According to RPBE, a titanium antisite on the aluminum site in orthorhombic Al₂Ti (Cmmm) (the 2d Al site, with the a axis shorter than b) (remark: it's magnetic in only some functionals) has an on-site magnetic moment of the Ti point defect, component along the net moment of the supercell of 0.00 μ_B.
According to HSE06 on r2SCAN geometries, an O atom (bonded to 2 In and 1 Zn; to 1 In and 3 Zn without the defect; 3.82 Å from the defect) at interstitial H (charge -1; as a hydroxyl; nearest metals Zn at 2.4 Å, In at 2.5 Å, Zn at 2.7 Å, Zn at 2.7 Å and In at 2.9 Å) in amorphous In-Ga-Zn oxide (In:Ga:Zn = 2:1:2) (remark: such values missed their lab check; a learned potential made the glass; metals trap two of the electrons, and in HSE06 such forms are almost never as stable as charge +1; includes a lasting rearrangement of the glass) has a ¹⁷O quadrupole coupling C_Q (eQV_zz/h) of 5.06 MHz.
According to r2SCAN+rVV10, GaN (wurtzite), Ca content 12.5% and Si content 12.5% of cation sites (zero stress, one Ga₃₆Ca₆Si₆N₄₈ special quasirandom structure (SQS), single-domain) (remark: not checked against measurements) has a piezoelectric stress constant e33 of 0.86 C/m², a piezoelectric stress constant e31 of -0.37 C/m², a piezoelectric stress constant e15 of -0.34 C/m² and an e31,f of -0.65 C/m².
At the harmonic transition-state theory on RPBE//rev-vdW-DF2 level, *MoOCl₂ → *MoCl₂ + *O on Mo₃Si(110) (Si-terminated) shows a log10(k_1/s⁻¹), forward step, T = 200 °C of 8.6, a log10(k_1/s⁻¹), forward step, T = 300 °C of 9.3, a log10(k_1/s⁻¹), forward step, T = 400 °C of 9.8 and a log10 of the reverse rate constant in s⁻¹ at 300 °C, per site at unit coverages of 10.4.
According to ωB97X-D3(BJ), the reactant complex of the gas-phase oxidative addition Co(CH2CHCH2)(CO)2 + Si2H6 → Co(CH2CHCH2)(SiH3)2(CO)2 (singlet) has a ΔS(298 K, 1 bar) relative to separated reactants of -168.7 J/(mol K), a length of the additional Co-H bond between the two reactants of 1.51 Å, a MBO of the extra Co–H bond between the two reactants of 0.50 and a net Hirshfeld charge on the first reactant moiety of 0.09 e.
At the r2SCAN+rVV10 level, hydroxylated wurtzite ZnO(0001) (5.6 bridging OH per nm²) with adsorbed NH₃ (non-dissociative adsorption, θ = 0.92 nm⁻²) (remark: the slab has an unscreened polarization field; a bond of the surface opens) shows a minimum N-Zn distance between adsorbate N and surface Zn of 2.03 Å, a d_min(H···O) for N-H···O hydrogen bonds donated by the adsorbate of 1.84 Å and a largest N-H bond length change upon adsorption of 0.025 Å.
At the r2SCAN-D4//PBE0-D3(BJ) level, the gas-phase reaction Hf(tBu)(OMe)3 → HfH(OMe)3 + Me2C=CH2 (remark: not checked against measurements) shows an enthalpy of activation, ΔH‡, at T = 298 K for one step of 139.2 kJ/mol.
At the RPBE on rescaled r2SCAN geometries level, the bound vacancy–carbon pair in cubic elemental rhodium (Fm3̄m) (remark: not checked against measurements) shows a log10 of the vacancy concentration per host atom required to trap 50% of the C at 100 °C of -6.6, a log10 of the vacancy concentration per host atom required to trap 50% of the C at 400 °C of -4.0 and a log10 of the vacancy concentration per host atom required to trap 50% of the C at 800 °C of -2.8.
According to r2SCAN+rVV10, the reaction Si-Si + HF → Si-F + H-Si of one molecule with one Si-Si bond in SiOₓ glass (x = 1.75, simulated as Si₄₀O₇₀) (scission of a representative 2.32 Å Si–Si bond, attacked end attached to 3 O and 1 Si, leaving end to 2 O and 2 Si at 106°, 106° and 117° relative to the scissile bond) (remark: this method missed its lab check on reaction energies; the glass is a bond-switching model) has a ΔG_r (T = 25 °C, p_i = 1 bar for every gas) of -0.25 eV, a ΔG_r (T = 400 °C, p_i = 1 bar for every gas) of 0.35 eV and a ΔG_r (T = 900 °C, p_i = 1 bar for every gas) of 1.13 eV.
According to r2SCAN-D4//ωB97X-D3(BJ), the F⁻ + CFI⁺ ion-pair channel of gas-phase CF₂I under electron impact (remark: not checked against measurements) has a 0 K thermochemical limit for the reaction of 10.18 eV.
At the ωB97X-D3(BJ) level, gaseous Si(NsBu2) (name: (di-sec-butylamido)silicon) shows a zero-point energy E_ZP of 6.925 eV.
According to r2SCAN meta-GGA, interstitial O₂ in amorphous In-Zn-O (In:Zn = 2:1) (at a site beside a void where it rests at charge 0 as a triplet O2 molecule, with O bonded to no metal, and O bonded to Zn at 2.27 Å, Zn at 2.45 Å, Fermi level at the conduction band minimum, against O2 gas) (remark: a learned potential made the glass; not checked against measurements, and a related check on crystals missed; without dispersion; one site in one model) has a formation energy of the defect in the 0 charge state of 0.69 eV and a formation energy of the defect in the -2 charge state of 0.57 eV.
According to r2SCAN+rVV10, perovskite SrHfO₃:Ba (2 Ba_Sr per 8 f.u.) (SQS, no configurational averaging, zero stress, space group: P21/m) (remark: not checked against measurements) has a maximum O displacement from the ideal position of 0.40 Å.
At the a mean-field microkinetic model on rev-vdW-DF2 (worse than guessing on published processes) level, thermal ALD of Mo on Mo(110) from MoO2(acac)2, then H2 (doses: 10 Pa for 2 s then 100 Pa for 10 s, with 5 s purges, acac: acetylacetonate) (remark: this model missed its lab check; the model has no sink for the precursor's carbon, so any that stays limits growth; no growth of Mo, with solid C favoured; that may be false, as this functional puts deposition too far uphill; not yet steady) shows a net Mo gain per ALD cycle at a substrate temperature of 100 °C of 0.00 atoms/nm².
According to a mean-field microkinetic model on optB88-vdW//rev-vdW-DF2 (worse than guessing on published processes), thermal ALD of TiAl on Al-terminated γ-TiAl(110) from Ti(N(CH3)2)2Cl2, then AlH(CH3)2 (doses: 10 Pa for 2 s then 100 Pa for 10 s, with 5 s purges) (remark: this model missed its lab check; growth from the precursor alone may be false; the model has no sink for the precursor's carbon, so any that stays limits growth; some by-products' volatility is assumed; saturation is unsure, as dense layers rebuild the surface; self-limited growth, with solid TiC favoured) has a net Al gain per ALD cycle at a substrate temperature of 200 °C of 1.9 atoms/nm² and a net Ti gain per ALD cycle at a substrate temperature of 200 °C of 1.5 atoms/nm².
At the r2SCAN ΔSCF on r2SCAN+rVV10 geometries level, a surface Zr atom (bonded to 6 O, and to F of the adsorbate; 1.2 Å below the adsorbate-free surface's top heavy atom) beside reacted F2 (split into 2 × F (on Zr)) on clean m-ZrO₂(1̄11) (at a coverage of 0.75/nm²) (remark: its lab check passed, but had no case like this; other products may be lower; less sure for a transition metal in a compound) shows a Zr 3d5/2 chemical shift referenced to the substrate's own Zr 3d5/2 line of 0.38 eV, an initial-state component of the Zr 3d5/2 binding energy shift with respect to the substrate line of 0.24 eV and a ΔBE_final(Zr 3d5/2) vs. substrate peak of 0.14 eV.